First-principles data

At the PET-MAD-S 1.6 (machine-learned potential) level, Hf5Al2N3 [R-3m] shows a C44 of 139.4 GPa, a ν_VRH of 0.204, a longitudinal wave speed c_L in a polycrystal of 5.348 km s⁻¹, a transverse elastic wave velocity in the polycrystal of 3.261 km s⁻¹ and a Debye temperature from elastic constants of 436.6 K.